With r2SCAN+rVV10, we obtain for a 6-atom manganese cluster adsorbed on the α-cristobalite SiO2(101) surface bearing 2.4 trimethylsiloxy and 2.4 OH groups per nm² (remark: this method missed its lab check; reactions weren't searched for, so a lower one may exist) an energy of a surface-bond-breaking form relative to the ground-state intact form of -1.67 eV.
With r2SCAN+rVV10, we obtain for a supported Nb_6 cluster on NH2- and NH-covered β-Si3N4(10-10) (4.5 and 4.5 per nm², respectively) (remark: this method missed its lab check; reactions weren't searched for, so a lower one may exist) an energy of a surface-bond-breaking form relative to the ground-state intact form of -1.32 eV.
Calculations on Ni_4 on F-terminated TiN(111), F filling every site of the next N layer with r2SCAN+rVV10 (remark: an idealized termination; this method missed its lab check; reactions weren't searched for, so a lower one may exist) yield an energy of a surface-bond-breaking form relative to the ground-state intact form of -1.98 eV.
Calculations on 2-atom manganese cluster on the (111) surface of aluminum with r2SCAN+rVV10 (remark: this method missed its lab check; reactions weren't searched for, so a lower one may exist) yield an energy of a surface-bond-breaking form relative to the ground-state intact form of -0.88 eV.